- 4H-SiC, Nb substituting for Si, 4H polytype, quasi-cubic (k) Si site, charge -1, 2 unpaired electrons, no free-carrier scattering, 1e20 defects/cm³, averaged over directions: PBEsol (partly with r2SCAN force constants) + T-matrix and Boltzmann transport (remark: the same calculation in r2SCAN missed its lab check on dopants that give free carriers; the defect's scattering is probably a little low; leaves out scattering by the defect's spin or reorientation; rough, as its electronic state depends on the k-points; sensitive to a small gap between the defect's levels) lattice thermal conductivity at 300 K (free paths limited by boundaries to 20 nm) 23.9 W/(m K), lattice thermal conductivity at 300 K (free paths limited by boundaries to 100 nm) 48.2 W/(m K), lattice thermal conductivity at 300 K (free paths limited by boundaries to 1000 nm) 76.4 W/(m K)
- reaction Ru(cod)(CO)3* → Ru(cod)(CO)2* + CO* on Ru(0001) precovered with 10.1 H per nm², 1.59 nm² cell, cod: 1,5-cyclooctadiene: harmonic transition-state theory on optB88-vdW//rev-vdW-DF2 (remark: the same calculation in rev-vdW-DF2 missed its lab check on clean surfaces' barriers; a bond is so stretched that an adsorbate may be little more than its pieces; a ligand is bound by another atom than usual; the search may have missed a lower arrangement of the layer; may be too fast, as any rise to the separated fragments isn't counted) log10 of the forward rate constant in s⁻¹ (200 °C) 12.6, log10 of the forward rate constant in s⁻¹ (300 °C) 12.6, log10 of the forward rate constant in s⁻¹ (400 °C) 12.7